DFT results

Within DD-r²SCAN, Sc substituting for Hf in zircon-type hafnium(IV) silicate (overall spin moment 1 μB when the defect charge is 0, 0 μB when it is -1) (remark: the same atoms are lower as another defect) is found to have a (0/−1) defect level above the top of the valence band of 1.12 eV and a (0/−1) defect level below the bottom of the conduction band of 7.46 eV.